Computed values

1. BaY2Se4 (space group Pnma): r²SCAN+rVV10 volume 28.7 Å³ per atom